{"formula": "Y2ZnIn", "sg": "Fm-3m", "xc": "MACE-MPA-0 (machine-learned potential)", "V/N [Å³/atom]": 25}
{"formula": "Ti4Mo", "sg": "I4/m", "xc": "r2SCAN+rVV10", "V/N [Å³/atom]": 17}
{"formula": "AlZn2La3", "sg": "#123", "xc": "r2SCAN+SOC", "V/N [Å³/atom]": 27}
{"formula": "Pt5Mo", "sg": "#65", "xc": "MEAM (force field)", "V/N [Å³/atom]": 15}
{"formula": "Cu4Ti2HfSi4", "sg": "#44", "xc": "DFT (PBEsol)", "V/N [Å³/atom]": 14}
{"formula": "MoBa3O6", "sg": "#12", "xc": "hybrid DFT (HSE06)", "V/N [Å³/atom]": 17}
{"formula": "W7Ta", "sg": "#115", "xc": "DFT (r2SCAN)", "V/N [Å³/atom]": 16}
{"formula": "MgSe", "sg": "#217", "xc": "PET-MAD-S 1.6 (machine-learned potential)", "V/N [Å³/atom]": 33}